With MS2, we obtain for TaCu3 (No. 187) a formation energy of 0.19 eV per atom.

Calculations on Sn3Pb (No. 221) with PBEsol yield a formation energy of 0.00 eV per atom.

Calculations on LaPtNiZn (No. 160) with LDA yield a formation energy of -0.63 eV per atom.

With LDA, we obtain for YNiBi (No. 194) a formation energy of -0.62 eV per atom.